First-principles data

* amorphous In-Ga-Zn oxide (In:Ga:Zn = 1:4:1), Ga atom (bonded to 4 O; 3.95 Å from the defect) at an O vacancy (charge +2; the missing O was bonded to 1 Ga and 2 Zn; nearest metals Ga at 2.2 Å, Zn at 2.4 Å, Zn at 2.6 Å, Ga at 3.2 Å and Ga at 3.5 Å): HSE06 on r²SCAN geometries (remark: such values missed their lab check; a learned potential made the glass; includes a lasting rearrangement of the glass) ⁷¹Ga QCC (C_Q) 19.5 MHz
* amorphous indium-gallium oxide (1:5 In:Ga), Ga atom (bonded to 5 O; 2.58 Å from the defect) at interstitial H (charge -1; as a hydroxyl; nearest metals Ga at 2.6 Å, Ga at 2.6 Å, Ga at 2.7 Å, Ga at 2.8 Å and Ga at 3.0 Å): HSE06 on r²SCAN geometries (remark: such values missed their lab check; a learned potential made the glass; metals trap two of the electrons, and in HSE06 such forms are almost never as stable as charge +1; includes a lasting rearrangement of the glass) ⁷¹Ga QCC (C_Q) 16.3 MHz
* a-Ga2O3, Ga atom (bonded to 5 O; 3.06 Å from the defect) at interstitial H (charge -1; as a hydroxyl; nearest metals Ga at 2.5 Å, Ga at 2.6 Å, Ga at 3.1 Å, Ga at 3.1 Å and Ga at 3.2 Å): DFT (r2SCAN) (remark: such values missed their lab check; a learned potential made the glass; metals trap two of the electrons; includes a lasting rearrangement of the glass) ⁷¹Ga QCC (C_Q) -20.5 MHz, electric field gradient asymmetry parameter 0.58
* amorphous Ga-Zn oxide (Ga:Zn = 5:1), Ga atom (bonded to 5 O at 1.84 to 2.08 Å), defect-free, quenched sample 7: DFT (r2SCAN) (remark: such values missed their lab check; a learned potential made the glass) ⁷¹Ga QCC (C_Q) 22.5 MHz, electric field gradient asymmetry parameter 0.65
* amorphous gallium-zinc oxide (2:1 Ga:Zn), Ga atom (bonded to 4 O; 2.71 Å from the defect) at interstitial H (charge -1; as H on metal; nearest metals Ga at 1.6 Å, Ga at 2.7 Å, Zn at 3.0 Å, Zn at 3.0 Å and Ga at 3.1 Å): HSE06 on r²SCAN geometries (remark: such values missed their lab check; a learned potential made the glass; usually not the lowest form at this charge; the sign means little, as η is near 1) ⁷¹Ga QCC (C_Q) 17.0 MHz
* amorphous oxide with a metal composition of In:Ga:Zn = 2:3:1, Ga atom (bonded to 4 O; 3.07 Å from the defect) at interstitial H (charge +1; as a hydroxyl; nearest metals Zn at 2.5 Å, In at 2.7 Å, Zn at 2.7 Å, In at 2.8 Å and Ga at 3.1 Å): LAK on r²SCAN geometries (remark: such values missed their lab check; a learned potential made the glass; includes a lasting rearrangement of the glass) ⁷¹Ga QCC (C_Q) -9.7 MHz
* amorphous In-Ga oxide (In:Ga = 1:2), Ga atom (bonded to 4 O at 1.81 to 1.88 Å), defect-free, quenched sample 3: DFT (r2SCAN) (remark: such values missed their lab check; a learned potential made the glass) ⁷¹Ga QCC (C_Q) 11.3 MHz, electric field gradient asymmetry parameter 0.33